Calculated properties

Q: What does hybrid DFT (HSE06) give for Nb substituting for Ta in Ta2RhC (R-3m) (1 in 14)?
A: The substitution energy is 0.15 eV.

Q: What does DFT (r2SCAN) give for La2Y2Zn3Ga (R3m, No. 160)?
A: The theoretical band gap is 0.00 eV.

Task: estimate the DFT-PBEsol result for CaTlInPbBr6 (R3) (remark: doubtful).
Answer: mean electron effective mass 0.79 m_e

Q: What does hybrid DFT (HSE06) give for the (001) surface of Mg5TiIr6 (Immm) (13.0 Å film) (remark: doubtful: it includes the strain energy of another functional's geometry)?
A: The surface energy is 1.84 J/m2.

Q: What does DFT (LDA) give for Cl substituting for Te in PdTe2 (P-3m1) (1 in 36)?
A: The density of states within about 0.4 eV of the Fermi level is 0.500 states/eV per atom.

Task: estimate the DFT (r2SCAN) result for neutral copper on the gallium site (Cu_Ga) in LaCu2Ga3 (P6/mmm, No. 191) (36-atom cell).
Answer: mean outward shift of the defect site's first shell of neighbours -0.052 Å and largest shift of a host atom 0.103 Å

Task: estimate the DFT (r2SCAN) result for a (11-20)-oriented Hf2GaC surface (P63/mmc, No. 194) (6.5 Å film).
Answer: surface energy 2.31 J/m2

Task: estimate the vdW-DF3-opt1 result for a neutral missing antimony atom (V_Sb) in a sheet of TiSbSe4 (36-atom cell).
Answer: density of states within about 0.4 eV of the Fermi level 0.334 states/eV per atom

Task: estimate the DFT-PBEsol result for a (010) film of MgCdS2 (about 13 Å thick, with Zn for the outermost Mg).
Answer: electron affinity 5.18 eV

Q: What does DFT-PBEsol give for a ruthenium dopant on a cobalt site (Ru_Co) (next to 2 Co and 10 Cu) in Co2PtCu5 (Cmmm, No. 65) (1 in 8) (remark: doubtful)?
A: The net spin moment of the cell is 13.31 μB.

Q: What does hybrid DFT (HSE06) give for GaAl2N3 (I-4m2, No. 119)?
A: The formation energy is -1.17 eV/atom.

Q: What does DFT (r2SCAN) give for a bromine dopant on a selenium site (Br_Se) (next to 4 Hg) in BeHg3Se2Te2 (Pmm2, No. 25) (1 in 8)?
A: The substitution energy is 0.14 eV.

Q: What does DFT (r2SCAN) give for the (110) surface of RuRhAl2 (Fm-3m) (10.5 Å film) (remark: doubtful)?
A: The density of states within about 0.2 eV of the Fermi level is 0.368 states/eV per atom.

Q: What does r2SCAN+rVV10 give for Ta6InSn (Pm-3)?
A: The density of states within about 0.4 eV of the Fermi level is 1.068 states/eV per atom.

Task: estimate the DFT (r2SCAN) result for Si substituting for Ge in MgLa2GeO6 (R-3) (1 in 4).
Answer: substitution energy -3.13 eV

Task: estimate the DFT-PBEsol result for Hf substituting for Sc (next to 12 Co, 1 Sc and 3 Zr) in Sc3ZrCo8 (R3m) (1 in 9).
Answer: density of states within about 0.4 eV of the Fermi level 1.275 states/eV per atom

Task: estimate the r2SCAN+rVV10 result for FeAl5 (Pmma, No. 51).
Answer: volume 14.7 Å³/atom

Q: What does DFT (r2SCAN) give for a neutral rubidium interstitial (Rb_i) in RbTe (P-62m, No. 189) (36-atom cell)?
A: The net spin moment of the cell is 1 μB and the largest spin moment on one atom is 0.057 μB.

Q: What does MS1 give for a tantalum dopant on a scandium site (Ta_Sc) in MgLaSc2Pd4 (R-3m, No. 166) (1 in 8)?
A: The density of states within about 0.4 eV of the Fermi level is 0.622 states/eV per atom.

Q: What does optB88-vdW give for a cadmium dopant on an indium site (Cd_In) in LiZrPdIn (F-43m, No. 216) (1 in 8)?
A: The theoretical widest gap near the Fermi level is 0.639 eV and the theoretical gap between filled and empty levels is 0.000 eV.

Q: What does DFT-PBEsol give for a silver dopant on a molybdenum site (Ag_Mo) in MoP2 (Cmc21, No. 36) (1 in 12)?
A: The density of states within about 0.4 eV of the Fermi level is 0.228 states/eV per atom.

Task: estimate the DFT (r2SCAN) result for Sr4Ni3PdSe8 (C2/m).
Answer: energy of mixing from SrPdSe2 and SrNiSe2 in the Cmcm structure 2.740 meV/atom

Q: What does DFT (r2SCAN) give for TaNb3W3 (Cmcm, No. 63)?
A: The density is 14.12 g/cm³, the mean distance to the nearest neighbour is 2.781 Å, the lattice constant a is 4.561 Å, the lattice constant b is 22.88 Å, the lattice constant c is 4.560 Å and the mean distance from Ta to its 14 nearest neighbours is 3.001 Å.

Task: estimate the optPBE-vdW result for a (10-10)-oriented MgScNi surface (P-62m, No. 189) (18.2 Å film).
Answer: theoretical band gap 0.00 eV